First-principles data

Crystal  Space group  Case  Method  Remark  Result
Cd₂Mg₅Te₇  R3m  -  optB86b-vdW  doubtful: it includes the strain energy of another functional's geometry  E_form -0.73 eV/atom
ScAu4Sn  P6/mmm  -  PBEsol  -  E_form -0.40 eV/atom
NbNi₄  I4/m  -  HSE06  -  K_0 222 GPa
ScZr₃Ga₂  P4̄m2  -  HSE06  -  computed E_gap 0.00 eV
CaMgPt2Al  I-4m2  -  SevenNet-0 (machine-learned potential)  -  E_form -0.92 eV/atom
CaNiAg  Imma  -  HSE06  doubtful: it includes the strain energy of another functional's geometry  E_form -0.08 eV/atom
ordered CaSe₀.₂₅Te₀.₇₅  Cmmm  +1.5% uniaxial strain along [010]  r2SCAN  -  static k value 12.4
CdMgZnS₃  Cc  -  PBEsol  -  static k value 8.4